DFT results

Au₂Cu₂Mg₂ScZr in P-4m2
functional: HSE06
calculated VBM–CBM gap: 0.00 eV

Au₂HgScSi₂ in P-6m2, +3% isotropic strain within the (0001) plane
functional: HSE06
calculated VBM–CBM gap: 0.00 eV

Cs₂Pt (caesium platinide) in Fm-3m
functional: LC-ωPBE
calculated VBM–CBM gap: 5.96 eV

AsBiO₆Sr in P312
functional: PBEsol
calculated VBM–CBM gap: 1.71 eV